Computed values

compound; space group; case; theory; remark; result
HfZrO4; Pc; interstitial H next to interstitial O, polar orthorhombic phase, Hf and Zr in alternate (001) planes, charge 0, spin 1/2, about C1 symmetry, nucleus: O with 1 O at 2.05 Å, 2 Zr at 2.10 to 2.16 Å and 1 Hf at 2.20 Å, 2.05 Å from the atom with the most spin; HSE; this charge is never the stable one; "¹⁷O A_iso -64.4 MHz; b(¹⁷O) in A∥ = a + 2b -67.5 MHz; CQ(¹⁷O) -5.45 MHz; η_EFG 0.13; spin density integrated over the atom's Voronoi cell 0.409 electrons; spin-up minus spin-down s occupation in the atom's PAW sphere 0.010 electrons"
alpha-alumina; -; vacancy on the O sublattice, charge +1, spin 1/2, about C2 symmetry, nucleus: O with 4 Al at 1.84 to 2.01 Å, 1.95 Å from the atom with the most spin, mean of 2 alike; HSE; -; "¹⁷O A_iso -26.4 MHz; b(¹⁷O) in A∥ = a + 2b -4.37 MHz; CQ(¹⁷O) 2.93 MHz; η_EFG 0.68; spin density integrated over the atom's Voronoi cell 0.029 electrons; spin-up minus spin-down s occupation in the atom's PAW sphere 0.003 electrons"
alpha-quartz SiO2; P3221; F on O's site next to Ge on Si's site, charge 0, spin 1/2, about C1 symmetry, nucleus: O with 1 Si at 1.62 Å and 1 Ge at 1.76 Å, 1.76 Å from the atom with the most spin, mean of 2 alike; HSE; -; "¹⁷O A_iso -50.7 MHz; b(¹⁷O) in A∥ = a + 2b -19.1 MHz; CQ(¹⁷O) -5.56 MHz; η_EFG 0.62; spin density integrated over the atom's Voronoi cell 0.107 electrons; spin-up minus spin-down s occupation in the atom's PAW sphere 0.006 electrons"
monoclinic hafnium oxide; P21/c, monoclinic; vacancy on the O sublattice, charge +1, spin 1/2, on the O site with 3 Hf at a mean 2.08 Å, about C1 symmetry, nucleus: O with 3 Hf at 2.05 to 2.11 Å, 3.65 Å from the atom with the most spin; HSE; -; "¹⁷O A_iso -10.1 MHz; b(¹⁷O) in A∥ = a + 2b -2.99 MHz; CQ(¹⁷O) 0.72 MHz; η_EFG 0.69; spin density integrated over the atom's Voronoi cell 0.043 electrons; spin-up minus spin-down s occupation in the atom's PAW sphere 0.001 electrons"
monoclinic zirconia; -; substitutional Fe on the Zr site, charge +1, spin 5/2, about C1 symmetry, nucleus: O with 1 Fe at 1.97 Å and 3 Zr at 2.21 to 2.36 Å, 1.97 Å from the atom with the most spin; DD-PBE0 on HSE06 geometries; -; "¹⁷O A_iso -2.88 MHz; b(¹⁷O) in A∥ = a + 2b 1.41 MHz; CQ(¹⁷O) -3.99 MHz; spin density integrated over the atom's Voronoi cell 0.009 electrons"
InGaZnO4 (IGZO); P2/m, monoclinic; substitutional Pt on the Ga site, Ga and Zn ordered in rows, charge +2, spin 1/2, about C1 symmetry, nucleus: O with 1 Pt at 1.91 Å, 1 Ga at 1.93 Å and 1 Zn at 2.11 Å, 1.91 Å from the atom with the most spin; r²SCAN on HSE06 geometries; in a test radical the isotropic part was over 25% off the all-electron value; "¹⁷O A_iso -38.5 MHz; b(¹⁷O) in A∥ = a + 2b -20.3 MHz"
tetragonal rutile tin dioxide; -; substitutional N on the O site complexed with a vacancy on the O sublattice, charge +2, spin 1/2, about C2v symmetry, nucleus: O with 3 Sn at 2.02 to 2.09 Å, 4.05 Å from the atom with the most spin, mean of 2 alike; r²SCAN on HSE06 geometries; in a test radical the isotropic part was over 25% off the all-electron value; "¹⁷O A_iso -0.64 MHz; b(¹⁷O) in A∥ = a + 2b 0.20 MHz"
sinoite (disilicon dinitride oxide); -; substitutional Zn on the Si site, charge -1, spin 1/2, about C1 symmetry, nucleus: O with 2 Si at 1.62 to 1.63 Å, 2.66 Å from the atom with the most spin; HSE; -; "¹⁷O A_iso -10.1 MHz; b(¹⁷O) in A∥ = a + 2b -3.39 MHz; CQ(¹⁷O) -5.23 MHz; η_EFG 0.17; spin density integrated over the atom's Voronoi cell 0.018 electrons; spin-up minus spin-down s occupation in the atom's PAW sphere 0.001 electrons"
rutile titanium dioxide; -; vacancy on the Ti sublattice, charge -3, spin 1/2, about C1 symmetry, nucleus: O with 3 Ti at 1.94 to 2.00 Å, 2.45 Å from the atom with the most spin; PBEsol on HSE06 geometries; this charge is never the stable one; "¹⁷O A_iso -16.1 MHz; b(¹⁷O) in A∥ = a + 2b -25.0 MHz; CQ(¹⁷O) 1.58 MHz; spin density integrated over the atom's Voronoi cell 0.159 electrons"
bixbyite indium oxide; -; substitutional N on the O site complexed with substitutional Si on the In site, charge +1, spin 1/2, on the In site with 6 O at a mean 2.19 Å, about C1 symmetry, nucleus: O with 1 Si at 1.68 Å and 2 In at 2.47 to 2.48 Å, 2.74 Å from the atom with the most spin; PBEsol on HSE06 geometries; this charge is never the stable one; "¹⁷O A_iso -6.49 MHz; b(¹⁷O) in A∥ = a + 2b -9.01 MHz; CQ(¹⁷O) -4.17 MHz; spin density integrated over the atom's Voronoi cell 0.054 electrons"
HfSiO4; I41/amd; vacancy of Si, charge 0, spin 1, about C1 symmetry, nucleus: O with 1 Si at 1.64 Å and 2 Hf at 2.14 to 2.24 Å, 2.67 Å from the atom with the most spin; HSE; "a lower, rearranged state exists; the state is in doubt"; "¹⁷O A_iso -2.46 MHz; b(¹⁷O) in A∥ = a + 2b -1.77 MHz; CQ(¹⁷O) -2.45 MHz; η_EFG 0.78; spin density integrated over the atom's Voronoi cell 0.016 electrons; spin-up minus spin-down s occupation in the atom's PAW sphere 0.001 electrons"
Si (silicon); -; C interstitial complexed with the O interstitial, charge +1, spin 1/2, about Cs symmetry, nucleus: O with 3 Si at 1.77 to 1.84 Å, part of the defect, 2.53 Å from the atom with the most spin; PBEsol on HSE06 geometries; sensitive to the k-mesh; "¹⁷O A_iso 1.18 MHz; b(¹⁷O) in A∥ = a + 2b 0.12 MHz; CQ(¹⁷O) 5.66 MHz; spin density integrated over the atom's Voronoi cell 0.001 electrons"
beta-gallium oxide; C2/m, monoclinic; substitutional Mg on the Ga site complexed with a vacancy on the O sublattice, charge 0, spin 1/2, on the O site with 3 Ga at a mean 1.91 Å and the Ga site with 6 O at a mean 2.00 Å, about C1 symmetry, nucleus: O with 4 Ga at 1.87 to 2.07 Å, 1.87 Å from the atom with the most spin; PBEsol on HSE06 geometries; this charge is never the stable one; "¹⁷O A_iso -35.5 MHz; b(¹⁷O) in A∥ = a + 2b -6.17 MHz; CQ(¹⁷O) -2.67 MHz; spin density integrated over the atom's Voronoi cell 0.041 electrons"
ZnO (zinc oxide); -; substitutional Cu on the Zn site complexed with a vacancy on the O sublattice, charge +2, spin 1/2, about Cs symmetry, nucleus: O with 1 Cu at 1.89 Å and 3 Zn at 1.99 to 2.02 Å, 1.89 Å from the atom with the most spin; r²SCAN on HSE06 geometries; in a test radical the isotropic part was over 25% off the all-electron value; "¹⁷O A_iso -47.9 MHz; b(¹⁷O) in A∥ = a + 2b -23.1 MHz"
rutile germanium dioxide; -; vacancy on the O sublattice, charge +1, spin 1/2, about C2v symmetry, nucleus: O with 3 Ge at 1.88 to 1.90 Å, 1.9 Å from the atom with the most spin, mean of 4 alike; r²SCAN on HSE06 geometries; "this charge is never the stable one; in a test radical the isotropic part was over 25% off the all-electron value"; "¹⁷O A_iso -44.9 MHz; b(¹⁷O) in A∥ = a + 2b -5.22 MHz"